Simulation summary

| Compound | Symmetry | System | Theory | Remark | Result |
|---|---|---|---|---|---|
| clean (110) surface of molybdenum | - | C atom (in C4H10AlO; bonded to H, O and 2 C) of reacted AlMe2(OiPr) (split into C4H10AlO (on Mo) and CH3 (on Mo)), coverage 0.89 per nm² | PBEsol ΔSCF on r²SCAN+rVV10 geometries | its lab check passed, but had no case like this; other products may be lower | C 1s BE (vs. EF, one-point calibration to experiment) 286.69 eV |
| wurtzite GaN | P63mc | Li on Ga's site, charge 0, Cs but nearly C3v symmetry, atom: the defect's Li, with 4 N as neighbours | r2SCAN | - | largest eigenvalue of the on-site force-constant matrix (all other atoms held fixed) 5.78 eV/Å²; intermediate principal value of the onsite force-constant tensor Φii (all other atoms clamped) 3.94 eV/Å²; on-site force constant along the softest direction (all other atoms fixed) 2.63 eV/Å² |
| a free-standing (011) film of 12 cation layers cut from polar orthorhombic (Pca21) HfO2 | - | polar axis c, bare | r²SCAN+rVV10 | not checked against measurements; it may have no barrier to the lower form; only metastable | effective coordination number in cation layer 7, counted from the positively polarized surface 6.5; effective coordination number in cation layer 8, counted from the positively polarized surface 6.6; effective coordination number in cation layer 9, counted from the positively polarized surface 6.4; effective coordination number in cation layer 10, counted from the positively polarized surface 6.6; effective coordination number in cation layer 11, counted from the positively polarized surface 6.3; effective coordination number in cation layer 12, counted from the positively polarized surface 5.3 |
| gaseous Al(CH2CHCH2)Cl2 | - | 10 Pa in 100 Pa of N2 | unimolecular rate theory on ωB97M-V//PBE0-D3(BJ) | this method missed its lab check on main-group rates | log k upper limit (base 10, k in s⁻¹) for total one-step unimolecular decomposition at 100 °C -14.2; log k upper limit (base 10, k in s⁻¹) for total one-step unimolecular decomposition at 200 °C -8.5; log k upper limit (base 10, k in s⁻¹) for total one-step unimolecular decomposition at 300 °C -4.8; log k upper limit (base 10, k in s⁻¹) for total one-step unimolecular decomposition at 400 °C -2.1; minimum possible temperature for the overall single-step unimolecular decomposition rate to reach 0.01 s⁻¹ 405 °C |